Calculated properties

| Compound | System | Functional | Remark | Barrier height from the separately adsorbed reactants [eV] |
|---|---|---|---|---|
| reaction Ru(tmm)(CO)3* + O* → Ru(tmm)(CO)2* + CO2* on Ru(10-15) precovered with 8.9 O per nm² | 1.69 nm² cell, tmm: trimethylenemethane | r2SCAN+rVV10//rev-vdW-DF2 | the same calculation in rev-vdW-DF2 missed its lab check on clean surfaces' barriers; the layer rearranges into a higher form than its reference, and a lower one may exist; an adsorbed state may be short-lived; the layer rearranges into a lower form than its reference; the layer has a lower arrangement that the search missed; the barrier may be far too high, as the path may not begin at the reactant's lowest pose; the search may have missed a lower arrangement of the layer; the barrier may be too low, as DFT didn't follow the whole path; DFT didn't follow the whole path | 1.69 |
| surface step Rh(CH2CHCH2)* + O* → Rh* + CH2CH(CH2)O* on a Rh(100) surface | - | RPBE//rev-vdW-DF2 | the saddle is only one stage's, and another may be higher; DFT didn't follow the whole path | 1.63 |